Crystal; Symmetry; Case; Functional; Remark; Energy of substitution [eV]
2H-YCuO2; -; Ru on the Y site, substitution level 1/8; DFT-PBEsol; -; 8.35
InAu2Sb; Pm; Cd on the In site, substitution level 1/8; DFT-r2SCAN; -; 0.17
Na2SnF6; P-31m; Pb on the Na site, substitution level 1/6; MS-B86bl; doubtful: it includes the strain energy of another functional's geometry; 4.14
ordered BaIn3.5Al0.5; C222; Hg on the In site (site 1 of 5), substitution level 1/21; DFT-HSE06; doubtful: it includes the strain energy of another functional's geometry; -0.02
LaGe5; Immm; Al on the Ge site (10-fold site), substitution level 1/20; PET-MAD-S 1.6 (machine-learned potential); -; -0.27
CaRu6P4; P-6m2; O on the P site (9-fold site), substitution level 1/12; r2SCAN+rVV10; -; 4.17
ordered Sn0.5Ge0.5Te; Pm; In on the Ge site (site 2 of 2), substitution level 1/8; vdW-DF-cx; doubtful: it includes the strain energy of another functional's geometry; -0.39
MgAu14Cu; P4/mmm; Zn on the Au site (site 4 of 5), substitution level 1/28; vdW-DF2; doubtful: it includes the strain energy of another functional's geometry; -0.29
ScCu4Sn; F-43m; Co on the Cu site, substitution level 1/16; DFT-PBEsol; -; -0.54
NbW2MoS8; P1; Ta on the W site (site 1 of 2), substitution level 1/6; r2SCAN+rVV10; -; -0.75
Sc4CoNi3; P4/mmm; Fe on the Ni site (site 2 of 2), substitution level 1/12; DFT-r2SCAN; doubtful; 1.09
fergusonite LuNbO4; C2/c; P on the O site (3-fold site), substitution level 1/16; r2SCAN+D3(BJ)-ATM; -; 7.95